- rhodium silicide (P2₁3, no. 198), free-standing (111) slab, 0.54 nm thick,, asymmetric slab of 8 atomic layers, Rh-terminated top surface cut 0.81 Å above the next Si layer, T = 300 K, transport along [101̄]: r2SCAN (remark: not checked against measurements) ballistic-limit G/W 2.55 G₀/nm, ballistic conductance per unit cross-sectional area 0.365 ×10¹⁵ S/m², (G_bal/A)/(G_bal/A)_bulk 3.72, conductivity ratio σ/σ_bulk assuming equal, constant relaxation times 2.36
- a-InGaZnO₄ (cooling rate 3 K/ps), 12 non-hydroxyl O atoms (those within 4 Å of the defect) at interstitial H (charge -1; as a hydroxyl; nearest metals Ga at 2.4 Å, Zn at 2.5 Å, Zn at 2.9 Å, Zn at 2.9 Å and Ga at 3.1 Å): r2SCAN (remark: not checked against measurements; a learned potential made the glass; metals trap two of the electrons, and in HSE06 such forms are almost never as stable as charge +1; without the cell's charged background, about 0.2 eV higher per unit of positive charge) mean O 1s ΔBE (initial state, same atoms, defective minus defect-free) -0.01 eV
- Al-doped polar orthorhombic HfO₂ (Pca2₁) with Al on 6.25% of cation sites and charge-compensating vacancies on 1.56% of O sites, ε_xx = ε_yy = +3% referred to the polar phase's (111) plane, this phase's own lowest-energy orientation, one SQS realization, Hf₃₀Al₂O₆₃: HSE06 on r²SCAN+rVV10 geometries (remark: not checked against measurements; the best-oriented polar phase is strongly distorted) ΔE relative to the m-phase film 40.0 meV per formula unit
- clean Ru(0001), O atom (in O3Ru; bonded to Ru, and to Ru of the surface) of the adsorbed product of the step RuO4 → RuO3* + O*, 0.99 nm⁻² coverage: PBEsol ΔSCF on r²SCAN+rVV10 geometries (remark: its lab check passed, but had no case like this; the product may have lower forms) oxygen 1s electron binding energy below the Fermi level after calibration against a single experimental peak 529.71 eV
- gas-phase reaction AlBr3 → AlBr2 + Br: PBE0-D3(BJ) (remark: not checked against measurements) bond strength as the dissociation enthalpy at T = 298 K 395.5 kJ/mol, ΔrS(298 K, 1 bar) 142 J/(mol K)
- t-phase HfO₂ (space group P42/nmc) with 6.25 cation% Ce, ε_xx = ε_yy = 0% referred to the polar phase's (111) plane, this phase's own lowest-energy orientation, one SQS realization, Hf₃₀Ce₂O₆₄: r²SCAN+rVV10 average Z*_Born(Ce) 5.34 e, average Z*_Born(Hf) 5.30 e, average Z*_Born(O) -2.65 e
- Cu₃Al intermetallic (Pmmn, no. 59), 0.2 atomic percent excess copper, in the setting with a shorter than b: r²SCAN + dilute-defect thermodynamics (remark: this method missed its lab check on diffusion in compounds; a lower path may exist) Q_eff ∥ a (300 °C, Al antisite-vacancy pair, formation + migration) 2.65 eV, effective E_a of diffusion by the divacancy mechanism at 300 °C, a direction, sum of formation and migration energies 3.17 eV
- Al3Ni (Pnma), jump of one host Ni atom into a neighboring Ni vacancy, 4.07 Å jump with fractional vector 0.26, 0.5, 0.11: r²SCAN + a wind-force scattering model (remark: this method missed its lab check; its sign is often wrong in transition metals; the jump passes through an intermediate minimum) electron-wind parameter K = ρZ_wind for I ∥ jump vector, counted negative when the wind drives the atom along the electron flow -295 uOhm cm, product of wind effective charge and resistivity, K = ρZ*_wind, current along the a axis (negative if the atom is pushed with the electrons) -427 uOhm cm, K (= Z*_w·ρ, I ∥ b, negative along the electron flow) -272 uOhm cm